## Ag3SCl in No. 155
r2SCAN meta-GGA results
formation energy: -0.30 eV/atom

## LuAu2In in No. 225
r2SCAN meta-GGA results
formation energy: -0.73 eV/atom

## ErPd2Sn in No. 225
GGA-PBE results
formation energy: -0.88 eV/atom

## Bi3GaPoTe4 in No. 156
r²SCAN+D4 results
formation energy: -0.23 eV/atom